Computed values

compound & case & method & remark & result \\
\hline
HI* dissociation to H* and I* on the W(110) surface & - & harmonic transition-state theory on RPBE//rev-vdW-DF2 & the saddle is mainly another motion than the bond's breaking & log10 of the rate constant of the forward reaction in s⁻¹ at 200 °C 12.3; log10 of the rate constant of the forward reaction in s⁻¹ at 300 °C 12.4; log10 of the rate constant of the forward reaction in s⁻¹ at 400 °C 12.4; log10 k$_{b}$ (s⁻¹ per site, unit coverages) at 300 °C -7.5; log10 of the reactive sticking coefficient at 300 °C -0.9 \\
carbon at the coincidence-lattice interface of ruthenium (0001) with the nitrogen-terminated (111) face of TiN & one solute atom per 1.01 nm², with TiN strained 0.3% and 0.3% to fit a 16:13 surface-cell match at 13.9° rotation & DFT (PBEsol) & the same calculation in r2SCAN missed its lab check; an idealized interface, with no sites tried inside the TiN & Rice-Wang ΔW$_{sep}$ per solute, solute retained on the cleaved TiN surface (< 0 embrittling) -1.34 eV \\
amorphous In-Ga-Zn oxide (In:Ga:Zn = 1:1:2) & O atom (bonded to 1 In and 3 Zn; 3.33 Å from the defect) at an O vacancy (charge 0; the missing O was bonded to 1 In, 1 Ga and 2 Zn; nearest metals Zn at 1.6 Å, Zn at 1.7 Å, In at 2.1 Å, Ga at 2.9 Å and Ga at 3.7 Å) & r2SCAN meta-GGA & not checked against measurements; a learned potential made the glass; includes a lasting rearrangement of the glass; with the core hole its sign may differ & ΔE$_{B}$(O 1s, initial state) with respect to the pristine-film O average 0.18 eV; initial-state chemical shift of the O 1s XPS binding energy from the same atom's defect-free value -0.19 eV \\
a 5-atom Cu cluster on Ru(0001), with a quarter layer of O in hcp hollows (2×2) & lowest heaped or upright form & r²SCAN+rVV10 & the slab's magnetism may be an artefact & smallest Cu-Cu separation within the cluster 2.36 Å; closest contact with a surface O atom 1.97 Å; net atomic charge summed over the cluster, Bader method 0.89 e; cluster-projected net spin moment, Hirshfeld scheme 0.0 μ_B; cluster–support adhesion energy, E$_{adh}$ (gas-phase cluster fixed in the adsorbed geometry as reference, positive for binding) 8.44 eV \\
free-standing (100) slab of monoclinic (P21/c) HfO$_{2}$ with 6 cation layers & 2 HCl adsorbed on each surface per 27 Å² cell & one-shot HSE06 on r²SCAN+rVV10 orbitals and geometries & not checked against measurements & γ$_{surf}$ (mean of both faces, relative to the crystal and free HCl at 0 K) -0.04 J/m²; formation energy relative to monoclinic P21/c bulk and gas-phase HCl at 0 K -12.2 meV per cation; average adsorption energy E$_{ads}$ per HCl molecule, referenced to the clean slab (negative if favourable) -1.587 eV \\
the gas-phase reaction Al(C2H5)F2 → Al(C2H5)F + F & - & a collision-limit estimate on ωB97M-V//PBE0-D3(BJ) with Lindemann falloff & not checked against measurements & log10 of the upper limit to the rate constant in s⁻¹ at 300 °C in 100 Pa of N$_{2}$ -42.9 \\
the gas-phase ion-pair formation e⁻ + MeSO3H → SO2(OH)⁻ + CH3⁺ + e⁻ & parent molecule: methanesulfonic acid & PBE0-D3(BJ)//ωB97X-D3(BJ) & not checked against measurements & 0 K thermochemical limit for the reaction 10.14 eV \\
wurtzite Al$_{0.83}$Sc$_{0.17}$N containing 16.7 at.% indium relative to total cations & zero external stress, random alloy modelled by one Al$_{32}$Sc$_{8}$In$_{8}$N$_{48}$ SQS, no domain walls & r²SCAN+rVV10 & not checked against measurements & piezoelectric coefficient e$_{33}$ 1.71 C/m²; piezoelectric coefficient e$_{31}$ -0.65 C/m²; piezoelectric coefficient e$_{15}$ -0.34 C/m²; e31,f piezoelectric coefficient of a substrate-clamped film -1.37 C/m² \\